amorphous gallium magnesium zinc oxide (Mg/(Ga+Mg+Zn) = 0.3, Zn/(Ga+Mg+Zn) = 0.2); r²SCAN with HSE06's shift (remark: a learned potential made the glass); refractive index at 633 nm 1.869
amorphous silicon phosphorus lanthanum oxide (P/(Si+P+La) = 0.08, La/(Si+P+La) = 0.06); r²SCAN with HSE06's shift (remark: a learned potential made the glass); refractive index at 633 nm 1.516
amorphous SiN (atomic ratio Si:N = 76:24, 2.615 g/cm3); r²SCAN with HSE06's shift (remark: a learned potential made the glass; this method failed a lab check: refractive index); refractive index at 633 nm 3.532
amorphous indium hafnium oxide (Hf/(In+Hf) = 0.22); r²SCAN with HSE06's shift (remark: a learned potential made the glass); refractive index at 633 nm 2.093
amorphous In54Mg30Sn16 oxide; r²SCAN with HSE06's shift (remark: a learned potential made the glass); refractive index at 633 nm 2.027
amorphous Zn71Ga29 oxide; r²SCAN with HSE06's shift (remark: a learned potential made the glass); refractive index at 633 nm 1.983
amorphous Sn56Zn31Mg13 oxide; r²SCAN with HSE06's shift (remark: a learned potential made the glass); refractive index at 633 nm 2.034
amorphous hafnium indium tin gallium oxide (In/(Hf+In+Sn+Ga) = 0.26, Sn/(Hf+In+Sn+Ga) = 0.24, Ga/(Hf+In+Sn+Ga) = 0.21); r²SCAN with HSE06's shift (remark: a learned potential made the glass); refractive index at 633 nm 2.034